When wurtzite InP is calculated with SOGGA, the elastic constant C44 is 25.98 GPa, the Poisson's ratio (Hill average) is 0.302, the longitudinal speed of sound in a polycrystal is 4.790 km/s, the transverse speed of sound in a polycrystal is 2.551 km/s and the elastic Debye temperature is 289.8 K. Experimentally, InP (F-43m) has a longitudinal speed of sound of 5.13 km/s and a transverse speed of sound of 3.08 km/s. Experimentally, InP (zincblende, F-43m) has a Poisson's ratio of 0.369 (300 K, stress and strain within {111} plane; derived from measured elastic constants, ultrasonic wave velocity) and a Debye temperature of 321 K (300 K).

When CaFeC [P4/nmm] is calculated with MACE-MPA-0 (machine-learned potential), the elastic constant C44 is 14.93 GPa, the Poisson's ratio (Hill average) is 0.258, the longitudinal speed of sound in a polycrystal is 5.459 km/s, the transverse speed of sound in a polycrystal is 3.116 km/s and the elastic Debye temperature is 404.3 K.

When Pt4Cu3Sn [I4/mmm] is calculated with SevenNet-0 (machine-learned potential), the elastic constant C44 is 61.66 GPa, the Poisson's ratio (Hill average) is 0.390, the longitudinal speed of sound in a polycrystal is 4.090 km/s, the transverse speed of sound in a polycrystal is 1.739 km/s and the elastic Debye temperature is 238.0 K.

We ran PET-OMat-S (machine-learned potential) on RuCo5Cu2 [P-6m2] and found that its elastic constant C44 is 64.82 GPa and its Poisson's ratio (Hill average) is 0.316.

When In4AlN3P2 [R3m] is calculated with PET-OMat-S (machine-learned potential), the elastic constant C44 is 33.54 GPa, the Poisson's ratio (Hill average) is 0.338, the Vickers hardness (empirical estimate) is 4.810 GPa, the longitudinal speed of sound in a polycrystal is 4.961 km/s, the transverse speed of sound in a polycrystal is 2.455 km/s and the elastic Debye temperature is 310.0 K.

We ran PET-OMat-S (machine-learned potential) on LaZrNi2Ge2 [P-3m1] and found that its elastic constant C44 is 49.97 GPa, its Poisson's ratio (Hill average) is 0.284, its longitudinal speed of sound in a polycrystal is 4.833 km/s, its transverse speed of sound in a polycrystal is 2.656 km/s and its elastic Debye temperature is 333.1 K.

When Pt3Cu4 [R3] is calculated with PET-MAD-S 1.6 (machine-learned potential), the elastic constant C44 is 39.46 GPa and the Poisson's ratio (Hill average) is 0.375.

We ran SevenNet-0 (machine-learned potential) on YNiAl4Ge2 [R-3m] and found that its elastic constant C44 is 26.72 GPa, its Poisson's ratio (Hill average) is 0.365, its longitudinal speed of sound in a polycrystal is 5.196 km/s, its transverse speed of sound in a polycrystal is 2.397 km/s and its elastic Debye temperature is 302.6 K.

We ran PET-MAD-S 1.6 (machine-learned potential) on Ti6CN2 [P42/mnm] and found that its elastic constant C44 is 132.2 GPa, its Poisson's ratio (Hill average) is 0.245, its longitudinal speed of sound in a polycrystal is 8.574 km/s, its transverse speed of sound in a polycrystal is 4.986 km/s and its elastic Debye temperature is 708.5 K.

When chalcopyrite BeSiAs2 [I-42d] is calculated with DFT (r2SCAN), the elastic constant C44 is 77.86 GPa, the Poisson's ratio (Hill average) is 0.196, the longitudinal speed of sound in a polycrystal is 6.423 km/s, the transverse speed of sound in a polycrystal is 3.950 km/s and the elastic Debye temperature is 486.9 K.

When CaPt3Al2 [P6/mmm] is calculated with hybrid DFT (HSE06), the elastic constant C44 is 70.72 GPa, the Poisson's ratio (Hill average) is 0.269, the longitudinal speed of sound in a polycrystal is 4.833 km/s, the transverse speed of sound in a polycrystal is 2.718 km/s and the elastic Debye temperature is 345.9 K.

When TiNiZnIn [F-43m] is calculated with WC, the elastic constant C44 is 73.86 GPa and the Poisson's ratio (Hill average) is 0.371.

We ran PET-OMat-S (machine-learned potential) on MgSc2Co [P4/mmm] and found that its elastic constant C44 is 44.90 GPa, its Poisson's ratio (Hill average) is 0.265, its longitudinal speed of sound in a polycrystal is 5.426 km/s, its transverse speed of sound in a polycrystal is 3.068 km/s and its elastic Debye temperature is 376.7 K.

When Mg2Y [I41/amd] is calculated with SevenNet-0 (machine-learned potential), the elastic constant C44 is 17.48 GPa and the Poisson's ratio (Hill average) is 0.387.

When Ti2Fe3Sb2 [R3m] is calculated with MACE-MPA-0 (machine-learned potential), the elastic constant C44 is 74.26 GPa, the Poisson's ratio (Hill average) is 0.333, the longitudinal speed of sound in a polycrystal is 6.020 km/s, the transverse speed of sound in a polycrystal is 3.012 km/s and the elastic Debye temperature is 408.3 K.

When Ta3MoGa2C2 [P3m1] is calculated with PET-MAD-S 1.6 (machine-learned potential), the elastic constant C44 is 113.9 GPa, the Poisson's ratio (Hill average) is 0.286, the longitudinal speed of sound in a polycrystal is 4.907 km/s, the transverse speed of sound in a polycrystal is 2.684 km/s and the elastic Debye temperature is 370.4 K.

When BaMgGaSn2 [I-4m2] is calculated with PET-OMAD-S (machine-learned potential), the elastic constant C44 is 5.74 GPa, the Poisson's ratio (Hill average) is 0.418, the longitudinal speed of sound in a polycrystal is 2.864 km/s, the transverse speed of sound in a polycrystal is 1.073 km/s and the elastic Debye temperature is 119.6 K.

When Al2B2P3Sb [R3m] is calculated with PET-OMat-S (machine-learned potential), the elastic constant C44 is 53.89 GPa, the Poisson's ratio (Hill average) is 0.236, the Vickers hardness (empirical estimate) is 9.167 GPa, the longitudinal speed of sound in a polycrystal is 7.242 km/s, the transverse speed of sound in a polycrystal is 4.255 km/s and the elastic Debye temperature is 536.1 K.

We ran BEEF-vdW on Ba2In2O5 [P4/mmm] and found that its elastic constant C44 is 35.56 GPa.

We ran PET-OMat-S (machine-learned potential) on Y3NiGa3Si2 [P-62m] and found that its elastic constant C44 is 74.36 GPa, its Poisson's ratio (Hill average) is 0.263, its longitudinal speed of sound in a polycrystal is 5.049 km/s, its transverse speed of sound in a polycrystal is 2.865 km/s and its elastic Debye temperature is 355.9 K.

We ran MACE-MPA-0 (machine-learned potential) on AcTlSe2 [R-3m] and found that its elastic constant C44 is 16.62 GPa, its Poisson's ratio (Hill average) is 0.276, its longitudinal speed of sound in a polycrystal is 2.829 km/s, its transverse speed of sound in a polycrystal is 1.573 km/s and its elastic Debye temperature is 159.1 K.

We ran SevenNet-0 (machine-learned potential) on ZrRh5Al4 [P4/mmm] and found that its elastic constant C44 is 48.04 GPa, its Poisson's ratio (Hill average) is 0.390, its longitudinal speed of sound in a polycrystal is 5.602 km/s, its transverse speed of sound in a polycrystal is 2.378 km/s and its elastic Debye temperature is 329.4 K.

When TiV3 [P4/nmm] is calculated with SevenNet-l3i5 (machine-learned potential), the elastic constant C44 is 16.01 GPa and the Poisson's ratio (Hill average) is 0.422.

When Ru2PtCuAl2 [P4/mmm] is calculated with PET-MAD-S 1.6 (machine-learned potential), the elastic constant C44 is 119.8 GPa and the Poisson's ratio (Hill average) is 0.326.

We ran MACE-MPA-0 (machine-learned potential) on Cd3In2O6 [R3m] and found that its elastic constant C44 is 23.72 GPa and its Poisson's ratio (Hill average) is 0.396.

When Ba7Sr4Ca [P-3m1] is calculated with DFT-PBEsol, the elastic constant C44 is 5.51 GPa, the Poisson's ratio (Hill average) is 0.252, the longitudinal speed of sound in a polycrystal is 2.345 km/s, the transverse speed of sound in a polycrystal is 1.350 km/s and the elastic Debye temperature is 117.8 K.

We ran DFT-PBEsol on InO [I4/mmm] and found that its elastic constant C44 is 21.87 GPa and its Poisson's ratio (Hill average) is 0.383.

When NbAuAl [I4mm] is calculated with PET-MAD-S 1.6 (machine-learned potential), the elastic constant C44 is 90.16 GPa, the Poisson's ratio (Hill average) is 0.340, the longitudinal speed of sound in a polycrystal is 4.534 km/s, the transverse speed of sound in a polycrystal is 2.235 km/s and the elastic Debye temperature is 292.6 K.

When Mg2PdAl [P63/mmc] is calculated with EAM (force field), the elastic constant C44 is 18.88 GPa, the Poisson's ratio (Hill average) is 0.367, the longitudinal speed of sound in a polycrystal is 4.760 km/s, the transverse speed of sound in a polycrystal is 2.183 km/s and the elastic Debye temperature is 269.6 K.

We ran r²SCAN+rVV10 on Mg2MnI6 [P-31m] and found that its elastic constant C44 is 5.77 GPa, its largest spin moment on one atom is 4.631 μB and its Poisson's ratio (Hill average) is 0.258.

When HfZrGe [P-62m] is calculated with MACE-MPA-0 (machine-learned potential), the elastic constant C44 is 85.06 GPa, the highest zone-centre vibration of the computed cell is 245.4 cm⁻¹, the Poisson's ratio (Hill average) is 0.294, the longitudinal speed of sound in a polycrystal is 4.767 km/s, the transverse speed of sound in a polycrystal is 2.575 km/s and the elastic Debye temperature is 317.4 K.

We ran MACE-MPA-0 (machine-learned potential) on CaYSe2 [P4/mmm] and found that its elastic constant C44 is 28.54 GPa and its Poisson's ratio (Hill average) is 0.240.